formula & system & functional & remark & maximum penetration depth of He below the topmost surface atom (negative if above it) [angstrom] & distance of closest approach between the projectile and any W atom [angstrom] & largest kinetic energy acquired by a recoiling W atom of the target [eV] \\
\hline
clean (100) surface of tungsten & one impact of a neutral 15 eV He atom, incident along the normal, on a line that passes 1.19 Å from W at the top and 1.11 Å from W 1.5 Å below the top, slab at 0 K & r²SCAN molecular dynamics & one trajectory, not a mean & 0.41 & 1.22 & 0.60 \\